First-principles data

1. Al2 Co1 Cu7 (space group Pm): GGA-PBEsol avg. distance from Cu to its 12 NNs 2.566 angstrom, avg. distance from Co to its 12 NNs 2.549 angstrom
2. Pd2 Sc2 Sn1 (space group R-3m): r²SCAN ΔHf -0.87 eV/atom
3. rock salt potassium hydride, Na_K, site fraction 1/16: PET-OMAD-S (machine-learned potential) ΔE_sub 0.23 eV
4. Pd7 Rh1 (space group Fm-3m), B_i^0, 32-atom simulation cell, Rh-rich chemical potentials: LAK (remark: doubtful: it includes the strain energy of another functional's geometry) formation energy E_f -0.36 eV
5. Bi1 Co1 La4 Sb1 (space group Amm2): SevenNet-0 (machine-learned potential) S-wave velocity of the polycrystalline material 1.180 km s⁻¹, Debye temperature from elastic constants 127.6 K
6. Cu1 F6 Ni1 Tl2 (space group P4/mmm), Zn_Tl, site fraction 1/6: DFT-LDA (remark: not the ground state) N(E) within ~0.4 eV of EF 0.467 states/eV per atom, spin polarization P close to the Fermi level -46.69 %, net spin magnetization integrated over the cell 6.063 μB, largest single-site spin moment (m_max) 1.661 μB
7. Cr1 Ir5 (space group P-62m), (10-10) face, 16.2 Å thick: r2SCAN-L N(E) within ~0.2 eV of EF 1.131 states/eV per atom
8. Mg1 O6 Zn5 (space group C2/m): r2SCAN+D4 average volume per atom 9.6 Å^3/atom